crystal, case, functional, remark, result
a 6-layer stack of WS2 in AbA BcB CaC AbA BcB CaC stacking, "sites lettered from the bottom, anions in capitals", rev-vdW-DF2, not checked against measurements, mean electrostatic potential at layer 2's atoms minus layer 1's (from the bottom) -52.3 mV; mean electrostatic potential at layer 3's atoms minus layer 2's (from the bottom) -60.9 mV; mean electrostatic potential at layer 4's atoms minus layer 3's (from the bottom) -61.1 mV; mean electrostatic potential at layer 5's atoms minus layer 4's (from the bottom) -61.2 mV; mean electrostatic potential at layer 6's atoms minus layer 5's (from the bottom) -68.8 mV
5-layer stack of BN in Ab Bc Ca Ac Ca stacking, "sites lettered from the bottom, anions in capitals", rev-vdW-DF2 with spin-orbit coupling, not checked against measurements, mean electrostatic potential at layer 2's atoms minus layer 1's (from the bottom) 163.0 mV; mean electrostatic potential at layer 3's atoms minus layer 2's (from the bottom) 141.1 mV; mean electrostatic potential at layer 4's atoms minus layer 3's (from the bottom) 3.0 mV; mean electrostatic potential at layer 5's atoms minus layer 4's (from the bottom) -28.4 mV